Calculated properties

Q: What does r2SCAN meta-GGA give for a Li dopant on a Ga site adjacent to a Si dopant on a Ga site in monoclinic Ga$_2$O$_3$ (global-minimum configuration found for each charge state) (remark: its two charges lie on unlike sites or axes; not checked against measurements)?
A: The (0/1-) charge transition level above the VBM is 0.62 eV, the rate of change with pressure of E$_T$ − E$_V$ for the (0/-1) level is 11 meV/GPa and the pressure coefficient of E$_C$ − ε(0/-1) is 34 meV/GPa.

Q: What does r2SCAN meta-GGA give for an isolated [0001] nanowire with a diameter of 0.45 nm, made of IrAl$_3$ (P6$_3$/mmc) (longitudinal transport at 300 K, one 8-atom Al$_6$Ir$_2$ unit per period) (remark: not checked against measurements; partly reconstructed from the ideal cut; magnetic here, unlike the bulk, perhaps spuriously; another spin state competes)?
A: The ballistic conductance for a Fermi level shift of -0.2 eV is 1.93 G₀, the ballistic conductance for a Fermi level shift of -0.1 eV is 2.09 G₀, the ballistic conductance for a Fermi level shift of +0.1 eV is 1.57 G₀ and the ballistic conductance for a Fermi level shift of +0.2 eV is 1.28 G₀.